Computed values

Crystal	Symmetry	System	Functional	Result
(100)-oriented SrMnIrP₂ surface	I4̄m2, No. 119	7.9 Å slab	BLYP	net magnetization 0.44 μ_B/atom
ScRh₂Pt	P4/mmm, No. 123	silver substitutional on rhodium (Ag_Rh), dopant: Ag, 6.25%	DFT (r2SCAN)	D(E) averaged from about 0.4 eV below to about 0.4 eV above EF 0.815 states/eV per atom
Zr₄RhCu₃	R3̄m, No. 166	neutral antisite copper on the zirconium sublattice (Cu_Zr) (8-fold site), supercell size: 32 atoms, reference: pure elements	DFT-PBEsol	energy of formation 0.92 eV
Lu₂AlGaC₂	Pm, No. 6	-	DFT (r2SCAN)	transverse acoustic velocity vT in polycrystalline form 3.253 km s⁻¹; elastic-constant Debye temperature TD 431.8 K